compound & space group & system & method & remark & theoretical E$_{gap}$ [eV] \\
\hline
Hg4SeS3 & Pm & - & r²SCAN+D3(BJ) & - & 1.5 \\
(10$\bar{1}$1) RuPt surface & R$\bar{3}$m & 4.7 Å film & HSE06 & - & 0.0 \\
PoBiBr & P3m1 & - & HISS+SOC & - & 0.2 \\
SrIrIn2 & - & (001) film, about 8 Å thick, with Cd for the outermost In & HSE06 & - & 0.0 \\
HfAgZn & P$\bar{6}$m2 & - & HSEsol+SOC & - & 0.0 \\
(0 1 0) Cu$_{2}$In$_{2}$Sb surface & C2/m & 11.5 Å film & HSE06 & - & 0.0 \\
(1 0 0) LuZnSn$_{2}$ surface & P4/nmm & 4.3 Å film & r²SCAN & - & 0.0 \\
(1 1 0) Ti$_{2}$V$_{2}$GaS$_{8}$ surface & Imm2 & 4.8 Å film & PBEsol+DMFT & - & 0.0 \\
(0 1 0) PdAuBi$_{4}$ surface & P2$_{1}$/c & 10.2 Å film & PBEsol & - & 0.0 \\
Y$_{4}$N$_{2}$Te$_{3}$ & C2/m & - & HSEsol & - & 1.5 \\
(1 0 0) Ba$_{2}$TeH$_{2}$ surface & I4/mmm & 13.0 Å film & vdW-DF3-opt2 & - & 0.4 \\
(1 0 0) In$_{5}$P$_{2}$AsSb$_{2}$ surface & Imm2 & 4.4 Å film & HISS & - & 2.2 \\
HfZrBi & Pnma & (100) surface, 11.2 Å film & HSE06 & - & 0.0 \\
ordered Nb$_{3}$Te$_{0.5}$Se$_{0.5}$ & Pm$\bar{3}$ & - & HSE06 & - & 0.0 \\
(0 1 0) TiRh$_{2}$ surface & Cmmm & 11.8 Å film & HISS+SOC & - & 0.0 \\
(1 1 0) double perovskite Ba$_{2}$YOsO$_{6}$ surface & - & 11.8 Å film & PBEsol & not the ground state & 0.0 \\
Ni5SnAs2 & Immm & (001) surface, 5.6 Å film & r²SCAN & - & 0.0 \\
Zr$_{3}$TiS$_{4}$Se$_{4}$ & - & isolated sheet & HSE03 & - & 0.7 \\
(1 0 0) LaPd$_{2}$SbP surface & P4/nmm & 6.7 Å film & HSE06 & - & 0.0 \\
CsKCd2P2 & P-3m1 & (11-20) surface, 4.4 Å film & PBEsol+D3(BJ) & - & 1.1 \\
(10$\bar{1}$0) La$_{3}$FeAl$_{3}$Si$_{2}$ surface & P$\bar{6}$2m & 6.1 Å film & HISS & - & 0.0 \\
Fe$_{2}$PdNi & I4/mmm & - & HSE06 & - & 0.0 \\
(0 1 0) CsPbAs surface & R3m & 10.9 Å film & HISS & - & 1.0 \\
Fe$_{2}$PdNi$_{2}$ & P4/mbm & - & PBEsol+DMFT & - & 0.0 \\